DFT results

1. Sr2MgZr3N6 [C2/m]: LDA (remark: doubtful: the cell and its end members may not have kept one structure) formation energy referenced to the R-3m phases of SrZrN2 and MgZrN2 70.34 meV per atom